| formula | space group | observed | functional | bulk modulus [GPa] |
|---|---|---|---|---|
| pentacopper silicide | C2/m | - | DFT (r2SCAN) | 163 |
| Ge15Ni16Tl | Pm | - | DFT (r2SCAN) | 144 |
| CsIn2SbSe2 | P-4m2 | - | r2SCAN+rVV10 | 32 |
| SbSc2Te | R-3m | - | DFT (r2SCAN) | 67 |
| Ca3CoO12Se4 | I41/a | - | r2SCAN+U | 51 |
| Na2Ba4C12H7 | P-3m1 | - | r2SCAN+rVV10 | 83 |
| Al6Cu6Y | Immm | - | DFT (r2SCAN) | 124 |
| B32LiP32 | P-43m | - | r2SCAN+rVV10 | 170 |
| AlBeC3ScSi | P63mc | - | DFT (r2SCAN) | 191 |
| AcSBr | R-3m | - | DFT (r2SCAN) | 37 |
| Cu2In2O5 | Pna21 | - | r2SCAN+U+rVV10 | 147 |
| ordered Ba0.8Sr0.2O2 | I4/m | - | DFT (r2SCAN) | 78 |
| NbCoAl | Cmcm | - | DFT-PBEsol | 197 |
| O3PbPo | P21/c | - | DFT (r2SCAN) | 44 |
| CuAl2PN4 | Pnma | - | DFT (r2SCAN) | 209 |
| Ca3MnN3 | R-3c | - | DFT (r2SCAN) | 84 |
| As16BeCa7Mn16 | Pm | - | DFT (r2SCAN) | 57 |
| magnesium metasilicate | P-1 | MgSiO3 (perovskite, Pnma): bulk modulus = 260 GPa (isothermal, pressure derivative assumed 4.0, static compression) | DFT (r2SCAN) | 111 |
| B4CdNi6Zn | Cm | - | DFT (r2SCAN) | 197 |
| IrMn3 | P63/mmc | - | DFT (r2SCAN) | 136 |
| AlLa2O6Y | Cmc21 | - | r2SCAN+rVV10 | 135 |
| Al2N6W3 | P63/mcm | - | DFT (r2SCAN) | 301 |
| AlSi2Y2 | P4/mbm | - | DFT (r2SCAN) | 93 |
| B3OsRu2Zr3 | Pmma | - | DFT (r2SCAN) | 241 |
| Al3VO6 | Pc | - | r2SCAN+U | 246 |
| FeGdMg11O36Si11 | Pm | - | DFT (r2SCAN) | 213 |
| CaLaCu4 | Imm2 | - | DFT (r2SCAN) | 64 |
| S17Se6Zn24 | Pm | - | DFT (r2SCAN) | 71 |
| CoHfLa2O6 | P21/c | - | r2SCAN+U+rVV10 | 164 |
| GeHf2InTe2 | P63/mmc | - | r2SCAN+rVV10 | 58 |
| TaSeS | Pnma | - | r2SCAN+rVV10 | 48 |
| Al2GeNi3 | P4/mmm | - | DFT (r2SCAN) | 170 |